First-principles data

Formula & Symmetry & Case & Method & Remark & Result \\
\hline
Pca2₁ HfO$_{2}$ with 6.25% Sr on cation sites, compensated by vacancies on 3.12% of O sites & - & one Hf$_{30}$Sr$_{2}$O$_{62}$ quasi-random supercell as a single-domain (111) film, equibiaxial strain of 0%, Voigt axes set with 1 on the long axis and 3 on the polarization vector counted from the fluorite structure & LDA & not checked against measurements & e33 piezoelectric coefficient -1.46 C/m²; e31 piezoelectric coefficient -1.01 C/m²; e32 piezoelectric coefficient -1.54 C/m²; e15 piezoelectric coefficient -0.16 C/m²; e24 piezoelectric coefficient 0.54 C/m² \\
TiSi$_{2}$(131) surface step SiBrCl(ad) → SiCl(ad) + Br(ad) (Strukturbericht C54, Si/Ti-terminated, cell edges a < b < c) & - & - & r2SCAN+rVV10//rev-vdW-DF2 & the same calculation in rev-vdW-DF2 missed its lab check; further bonds break past the saddle & reaction barrier measured from the adsorbed reactant 0.01 eV \\
RhF$_{6}$* on Rh(111) & - & - & r2SCAN+rVV10//rev-vdW-DF2 & the same calculation in rev-vdW-DF2 missed its lab check; the energy of spin polarization is rev-vdW-DF2's; the slab's lower magnetic state isn't used & ΔE$_{ads}$ (negative for stable adsorption) -4.72 eV; formation energy w.r.t. Rh(s) + HF(g) + H$_{2}$(g) 2.58 eV \\
amorphous GaZnO_x (Ga/Zn = 5/1) & - & Ga atom (neighbours O at 1.84, 1.86, 1.87 and 1.89 Å; nearest metal Ga at 3.00 Å; 4.53 Å from the defect) at an O vacancy holding one H (charge 0; as H on metal; the missing O was bonded to 3 Ga; nearest metals Ga at 1.7 Å, Ga at 2.2 Å, Ga at 2.4 Å, Ga at 3.1 Å and Zn at 3.5 Å) & LAK on r2SCAN geometries & a learned potential made the glass; this form is never the stable one in HSE06 & atomic s spin population ρ$_{s}$ in the PAW sphere 0.005 electrons; p-projected spin density integrated over the atomic PAW sphere 0.005 electrons; d contribution to the atomic spin moment inside the PAW sphere 0.001 electrons \\
amorphous HfO2 with 6.7 OH per nm² & - & inhibitor layer of diethyl sulfide (bound by Et2S → Et2S*), 1.19 nm² cell, 0.8 molecules per nm² & transition-state theory on r2SCAN+rVV10 & this method missed its lab check on layers' densities and losses; one patch of a glass that a learned potential made; this layer may not form & lg(k$_{des}$/s⁻¹), molecular desorption, T = 150 °C 3.8; lg(k$_{des}$/s⁻¹), molecular desorption, T = 250 °C 6.4; lg(k$_{des}$/s⁻¹), molecular desorption, T = 350 °C 8.0; lg(k$_{des}$/s⁻¹), molecular desorption, T = 450 °C 9.2 \\
reaction of Sn(OH)$_{3}$(OGa(OH)$_{2}$(H$_{2}$O)) with H$_{3}$PO$_{4}$ in water to give Sn(OH)$_{3}$(OP(O)(OH)$_{2}$) and Ga(OH)$_{3}$(H$_{2}$O) & - & 1 M in pure H2O, no dissociation, no explicit solvent waters & ωB97M-V/C-PCM//B3LYP-D4 & checked against only a few measurements & G(products) − G(reactants) at 25 °C 4.4 kJ/mol \\
Pca2₁ HfO$_{2}$ with 3.12% Sr on cation sites, compensated by vacancies on 1.56% of O sites & - & (111) thin film, +2% epitaxial strain, one Hf$_{31}$SrO$_{63}$ SQS supercell, lowest unconstrained path found for ferroelectric switching of 32 f.u. & LDA & not checked against measurements; the path passes a structure below both polar states & energy barrier to polarisation reversal, ΔE$_{b}$ 30.9 meV per formula unit \\
titanium adatom on a single layer of InSe in vacuum, with no substrate & - & - & dielectric-dependent range-separated hybrid r2SCAN & such values missed their lab check & E(2+/+) - E$_{VBM}$ 1.06 eV; E$_{CBM}$ - E(2+/+) 2.12 eV; (+2/+1) charge transition level relative to the vacuum level -5.88 eV; E(+/0) - E$_{VBM}$ 1.91 eV; E$_{CBM}$ - E(+/0) 1.27 eV; (+1/0) charge transition level relative to the vacuum level -5.03 eV \\
hydroxylated α-Al2O3(0001), with 15.3 bridging OH per nm² & - & C atom (in C10H14IrO4; bonded to O and 2 C; C-O 1.25 Å, C-C 1.42 to 1.51 Å; one of 2 alike) of the adsorbed product of the step O-H* + Ir(acac)3 → O-Ir(acac)2* + Hacac, coverage 0.73 per nm² & r2SCAN+rVV10 & the product may have lower forms & Δz above the uppermost heavy atom of the adsorbate-free surface 3.1 Å \\
Pb$_{2}$Bi$_{2}$Te$_{5}$ & P$\bar{3}$m1, trigonal & r2SCAN-optimized geometry & r²SCAN & without dispersion, so weakly bound layers or chains may lie too far apart; its Fermi surface is small, so slight doping could change this greatly; it has a gap, or nearly one, in some functional, so may be no metal & areal ballistic conductance for transport normal to the (0001) plane 0.0132 ×10¹⁵ S/m²; areal ballistic conductance for transport normal to the (10$\bar{1}$0) plane 0.0263 ×10¹⁵ S/m²; areal ballistic conductance for transport normal to the (11$\bar{2}$0) plane 0.0266 ×10¹⁵ S/m²; areal ballistic conductance for transport normal to the (10$\bar{1}$1) plane 0.0259 ×10¹⁵ S/m² \\
methylated amorphous SiO$_{2}$ with 2.8 × 10¹⁴ Si-CH$_{3}$/cm² and 1.4 × 10¹⁴ OH/cm² (SiOCH model) & - & reaction O-H* + Ru(EtCp)2 → O-Ru(EtCp)* + EtCpH (Ru(EtCp)2 = bis(ethylcyclopentadienyl)ruthenium) at a full inhibitor layer of acetic acid (bound by AcOH + OH* → C2H3O2* + H2O; 0.7 per nm²), 10 Pa gas pressure, 1.45 nm² cell & transition-state theory on ωB97M-V//r2SCAN+rVV10 & not checked against measurements; one patch of a glass that a learned potential made; the slab may have a lower form; with estimated vibrations & Arrhenius activation energy for reaction from the adsorbed state (250 °C) 2.62 eV; log10 k$_{fwd}$ (k$_{fwd}$ in s⁻¹, adsorbed reactant) at 250 °C -12.0; common logarithm of the rate coefficient for the reverse process (per second) at 250 °C 7.1; −k$_{B}$ d ln k$_{des}$/d(1/T) of the gaseous product at 250 °C 1.24 eV; log10(k$_{des}$/s⁻¹) of the gaseous product at 250 °C 7.3; log10 of the probability of reaction per gas-surface collision at 250 °C -24.0 \\
unimolecular decomposition of C$_{2}$H(g) to CH(g) and C(g) & - & parent molecule: ethynyl radical & r2SCAN-D4//ωB97X-D3(BJ) & not checked against measurements & bond dissociation energy D_0 7.78 eV \\